Simulation summary

Q: What does PBEsol give for CuPbCs2Br6 in Fm-3m (remark: doubtful)?
A: The electronic density of states near the Fermi level (within about 0.2 eV) is 0.208 states/eV per atom.

Task: estimate the PBEsol result for Re3B in Cmcm (-1% biaxial strain in the (001) plane).
Answer: electronic density of states near the Fermi level (within about 0.2 eV) 0.562 states/eV per atom, strain energy per atom 4.578 meV/atom and ⟨σ∥⟩ (tension positive) -6.125 GPa

Q: What does r2SCAN give for rock-salt InAs in Fm-3m?
A: The electronic density of states near the Fermi level (within about 0.2 eV) is 0.531 states/eV per atom and the ⟨vF⟩ is 8.074 10⁵ m/s.

Q: What does PBE give for TaTiGe2Si2 in F222?
A: The electronic density of states near the Fermi level (within about 0.2 eV) is 0.288 states/eV per atom.

Q: What does PBEsol give for Ge3C in P3m1?
A: The electronic density of states near the Fermi level (within about 0.2 eV) is 0.187 states/eV per atom.

Task: estimate the r2SCAN result for Ca2NbSnO6 in I4/m (at 5 GPa).
Answer: electronic density of states near the Fermi level (within about 0.2 eV) 0.748 states/eV per atom

Task: estimate the LDA result for alpha-AuSe in C2/m (started as C2/m (form 2)).
Answer: electronic density of states near the Fermi level (within about 0.2 eV) 0.172 states/eV per atom

Q: What does r²SCAN+rVV10 give for Pt3Pd3Si2 in Pmmm?
A: The electronic density of states near the Fermi level (within about 0.2 eV) is 0.306 states/eV per atom.

Q: What does PBEsol give for TaNbAsP in Imm2 (-2.4% biaxial strain in the (100) plane) (remark: doubtful: the k-mesh, or the interpolation on it, may be too coarse)?
A: The electronic density of states near the Fermi level (within about 0.2 eV) is 0.138 states/eV per atom.

Task: estimate the PBE result for TiWO4 in Cmmm (+1% uniaxial strain along [001]).
Answer: electronic density of states near the Fermi level (within about 0.2 eV) 0.640 states/eV per atom and applied uniaxial stress (σ > 0 for tension) 2.471 GPa

Q: What does LDA give for Mg2Na4CS2 in P4/mmm?
A: The electronic density of states near the Fermi level (within about 0.2 eV) is 0.392 states/eV per atom.

Q: What does PBE give for NaMgNdHg in F-43m (remark: not the ground state)?
A: The electronic density of states near the Fermi level (within about 0.2 eV) is 2.134 states/eV per atom, the ⟨vF⟩ is 1.407 10⁵ m/s, the spin polarization near the Fermi level is 53.94 % and the largest atomic spin magnetic moment is 3.518 μB.

Q: What does PBEsol give for AlGeSiO6 in P2?
A: The electronic density of states near the Fermi level (within about 0.2 eV) is 0.744 states/eV per atom.

Q: What does WC give for PbGaPt6 in P4/mmm?
A: The electronic density of states near the Fermi level (within about 0.2 eV) is 0.505 states/eV per atom.

Q: What does rSCAN give for Cu5Lu in F-43m?
A: The electronic density of states near the Fermi level (within about 0.2 eV) is 0.529 states/eV per atom.

Q: What does PBE give for NiPdGeSi in Pm?
A: The electronic density of states near the Fermi level (within about 0.2 eV) is 0.304 states/eV per atom.